{"formula": "interstitial H near the interface of Si3N4 on GaN(1-100)", "case": "5.8 Å into the GaN from interface 2, bonded to 1 Ga + 1 N at charge +1, bonded to 3 Ga at charge -1, Fermi level at the VBM of GaN, against H2 molecules", "xc": "hybrid DFT (HSE06)", "remark": "one site in one model; the H stays a proton, with its electrons on the stack's own atoms; not checked against measurements", "E_f (q = 0) [eV]": 2.91}
{"formula": "Zr(N(CH3)2)2 adsorbed on Al-terminated D023-ZrAl3(110)", "xc": "RPBE//rev-vdW-DF2", "remark": "the same calculation in rev-vdW-DF2 missed its lab check", "formation energy ΔE_f with respect to solid zirconium and gaseous CH4, NH3 and H2 [eV]": 3.02}
{"formula": "CoH(PF3)3 adsorbed on Co/Si-terminated CoSi2(110)", "xc": "r2SCAN+rVV10//rev-vdW-DF2", "remark": "the same calculation in rev-vdW-DF2 missed its lab check", "formation energy ΔE_f with respect to solid cobalt and gaseous HF, PH3 and H2 [eV]": -8.66}
{"formula": "F interstitial in amorphous Ga-Zn-O (Ga:Zn = 1:2)", "case": "site where it relaxes to a fluoride ion in the -1 charge state, d(F–Zn) = 2.04, 2.11, 2.14 Å, E_F = E_C, μ_F = ½E(F2)", "xc": "DFT (r2SCAN)", "remark": "a learned potential made the glass; not checked against measurements; one site in one model", "E_f (q = -1) [eV]": -3.46}